Computed values

Within r2SCAN meta-GGA, CaBeH4 (space group I41/amd) is found to have a density ρ of 1.36 g/cm^3 and an E_coh of 2.95 eV/atom. Rb2Zr2SnS6 (space group P-31m) (no spin) was studied in r2SCAN meta-GGA, where its density ρ equals 3.49 g/cm^3 and its E_coh equals 4.61 eV/atom. Rb3SbAs6 (space group R3) was studied in r2SCAN meta-GGA, where its density ρ equals 3.35 g/cm^3, its decomposition energy (negative if stable) equals 48 meV atom⁻¹ and its E_coh equals 2.61 eV/atom. Cs3VF6 (space group I4/m) was studied in r2SCAN+rVV10, where its density ρ equals 4.58 g/cm^3, its decomposition energy (negative if stable) equals -19 meV atom⁻¹ and its E_coh equals 4.48 eV/atom. Within r2SCAN+rVV10, NaBiO2 (space group Fdd2) is found to have a density ρ of 7.31 g/cm^3, a decomposition energy (negative if stable) of 37 meV atom⁻¹ and an E_coh of 3.82 eV/atom. NiMnO(AsO4) (space group C2/c) was studied in r2SCAN+U, where its density ρ equals 4.71 g/cm^3 and its decomposition energy (negative if stable) equals 24 meV atom⁻¹. Within r2SCAN+U+rVV10, cubic perovskite TlMnCl3 (space group Pm-3m) is found to have a density ρ of 4.89 g/cm^3 and a decomposition energy (negative if stable) of 16 meV atom⁻¹. When TlMnCl3 (phase not stated) is measured, the density is 4.856 g/cm³ (298 K, from lattice constants). Within DFT (PBE), LaRh3CdS2 (space group R-3m) is found to have a density ρ of 7.45 g/cm^3, a decomposition energy (negative if stable) of 84 meV atom⁻¹, an E_coh of 4.85 eV/atom and a Fermi-level density of states of 0.36 per eV per atom. Within r2SCAN meta-GGA, ZnS2O7 (space group P21) is found to have a density ρ of 3.03 g/cm^3, a decomposition energy (negative if stable) of -48 meV atom⁻¹ and an E_coh of 4.16 eV/atom. ordered W0.5Mo0.5Te2 (space group P-3m1) was studied in r2SCAN+D4, where its density ρ equals 8.44 g/cm^3 and its decomposition energy (negative if stable) equals 15 meV atom⁻¹. MgV2H7 (space group I4/mmm) (no spin) was studied in r2SCAN meta-GGA, where its density ρ equals 3.64 g/cm^3, its E_coh equals 2.88 eV/atom and its Fermi-level density of states equals 0.25 per eV per atom. Within DFT (PBE), Ti2TaTe2 (space group I4/mmm) is found to have a density ρ of 7.70 g/cm^3, a decomposition energy (negative if stable) of 48 meV atom⁻¹, an E_coh of 5.23 eV/atom and a Fermi-level density of states of 0.54 per eV per atom.